## K3Ag3F13 [P1]
r2SCAN+rVV10 results
volumetric mass density: 3.87 g/cc
energy relative to the most stable decomposition products: 33 meV/atom
energy of cohesion: 3.08 eV atom⁻¹

## trigonal Lu₂Mg₂Co₁₅ [P3̄m1, No. 164]
r2SCAN meta-GGA results
volumetric mass density: 8.52 g/cc
energy relative to the most stable decomposition products: 61 meV/atom
energy of cohesion: 4.39 eV atom⁻¹
DOS(EF): 0.67 per eV per atom

## tetragonal Cs₂AuSn [P4̄2m, No. 111]
r2SCAN meta-GGA results
volumetric mass density: 5.42 g/cc
energy relative to the most stable decomposition products: 59 meV/atom
energy of cohesion: 2.34 eV atom⁻¹

## orthorhombic SbBr₂F [Pnma, No. 62]
r2SCAN+D4 results
volumetric mass density: 4.30 g/cc

## tetragonal Ba₅Mn₆C₂P₆ [I4/mmm, No. 139]
r2SCAN meta-GGA results
volumetric mass density: 4.70 g/cc
energy relative to the most stable decomposition products: 56 meV/atom
energy of cohesion: 4.27 eV atom⁻¹
DOS(EF): 0.45 per eV per atom

## tetragonal Ta₁₁W₃Pt₂S₂ [P4mm, No. 99]
r2SCAN+rVV10 results
volumetric mass density: 16.40 g/cc
energy of cohesion: 7.92 eV atom⁻¹
DOS(EF): 0.739 per eV per atom

## γ-sodium metaaluminate
r2SCAN meta-GGA results
volumetric mass density: 2.74 g/cc
energy relative to the most stable decomposition products: -103 meV/atom
energy of cohesion: 5.40 eV atom⁻¹
experiment: NaAlO2 (β, Pna21): density = 2.693 g/cm³

## monoclinic Fe₃F₈·2H₂O [C2/m, No. 12]
r2SCAN+U results
volumetric mass density: 3.19 g/cc
energy relative to the most stable decomposition products: -2 meV/atom

## rhombohedral Rb₂Pb(SeO₄)₂ [R3̄m, No. 166]
r2SCAN meta-GGA results
volumetric mass density: 5.20 g/cc
energy of cohesion: 3.80 eV atom⁻¹

## CsNaH2 [Cmcm]
r2SCAN meta-GGA results
volumetric mass density: 2.76 g/cc
energy relative to the most stable decomposition products: 21 meV/atom
energy of cohesion: 1.86 eV atom⁻¹

## MnCrO2(OH)2 [Pc]
r2SCAN+U results
volumetric mass density: 4.46 g/cc

## orthorhombic vanadium(II) oxide (VO) [Cmc2₁, No. 36]
r2SCAN+U+rVV10 results
volumetric mass density: 5.58 g/cc
energy relative to the most stable decomposition products: 28 meV/atom
experiment: VO (Fm-3m): density = 5.758 g/cm³

## orthorhombic CaCoGe₂ [Cmcm, No. 63]
r2SCAN meta-GGA results
volumetric mass density: 5.60 g/cc
energy relative to the most stable decomposition products: 51 meV/atom
energy of cohesion: 4.05 eV atom⁻¹
DOS(EF): 0.31 per eV per atom

## TlBiSe2 [R-3m]
r2SCAN meta-GGA results
volumetric mass density: 7.86 g/cc
energy relative to the most stable decomposition products: -49 meV/atom
energy of cohesion: 2.86 eV atom⁻¹

## tetragonal ZrCo₄Ge₂ [P4₂/mnm, No. 136]
r2SCAN meta-GGA results
volumetric mass density: 8.36 g/cc
energy relative to the most stable decomposition products: 46 meV/atom
energy of cohesion: 4.91 eV atom⁻¹
DOS(EF): 0.56 per eV per atom

## hexagonal Zr₃Be₄Si₂ [P6̄2m, No. 189]
r2SCAN meta-GGA results
volumetric mass density: 4.74 g/cc
energy of cohesion: 5.23 eV atom⁻¹
DOS(EF): 0.325 per eV per atom